Simulation summary

In3GaS4 (P3m1) by PBEsol+D3 -> direction-averaged hole mass mh (harmonic mean) 0.271 m_0
Na2H8AsPO10 (Pm), at 3 GPa by LAK (remark: doubtful: the cell isn't fully relaxed) -> direction-averaged hole mass mh (harmonic mean) 7.000 m_0